| formula | space group | system | functional | surface energy [J/m2] |
|---|---|---|---|---|
| cubic barium disilicide | - | (0 0 1) surface plane, 8.3-Å-thick slab | DFT (r2SCAN) | 0.77 |
| SrLa<sub>5</sub>In<sub>4</sub> | P4/mmm | (1 1 0) surface plane, 5.5-Å-thick slab | DFT (PBEsol) | 0.75 |